Calculated properties

HSE06 ΔSCF on r²SCAN+rVV10 geometries run on a-InGaZnO4 (6.9 OH/nm²), surface Ga atom (bonded to 5 O, and to Cl of the adsorbate; 1.8 Å below the adsorbate-free surface's top heavy atom) beside intact adsorbed MoO2Cl2, coverage 0.86 per nm² (remark: its lab check passed, but had no case like this; one small patch, and a learned potential made the glass; the surface is metastable, as it has a lower form; partly dissociated, with a bond stretched by over 18%; its calibration, in a metal, may not carry over; at best metastable, as a reacted form is lower; a bond of the surface opens) finished: Ga 2p3/2 XPS binding energy referred to the vacuum level of the surface before adsorption and calibrated to a single measured peak = 1122.67 eV
HSE06 ΔSCF on r²SCAN+rVV10 geometries run on bare GaN(10-10), surface Ga atom (bonded to 3 N, and to Cl of the adsorbate; 0.1 Å below the adsorbate-free surface's top heavy atom; one of 3 alike) beside the adsorbed product of the step HfCl4 → HfCl3* + Cl*, coverage 1.01 per nm² (remark: its lab check passed, but had no case like this; its calibration, in a metal, may not carry over; the product may have lower forms) finished: Ga 2p3/2 XPS binding energy referred to the vacuum level of the surface before adsorption and calibrated to a single measured peak = 1121.94 eV